{"compound": "Cu", "space_group": "Fm-3m", "system": "Mo impurity on the (111) surface, stepped (557) surface, no reconstruction, close-packed A steps separated by 12.4 Å terraces, one step-edge Cu replaced by Mo every 7.6 Å along the edge", "method": "DFT-PBEsol", "height above the unrelaxed step edge [Å]": -0.03, "offset from the unrelaxed step edge towards the lower terrace [Å]": 0.04, "shortest Mo-Cu distance [Å]": 2.53}
{"compound": "Ru", "space_group": "P63/mmc", "system": "adsorbed atomic F on the (0001) surface, unreconstructed, with the A step (close-packed, with a square microfacet), on the vicinal (01-19) surface with terraces 10.5 Å wide on average, between A and B steps in turn, one F per 8.1 Å of step, with F at the step, bonded to 2 Ru of the step's edge", "method": "DFT-PBEsol", "height above the unrelaxed step edge [Å]": 1.33, "offset from the unrelaxed step edge towards the lower terrace [Å]": 0.70, "shortest F-Ru distance [Å]": 2.09}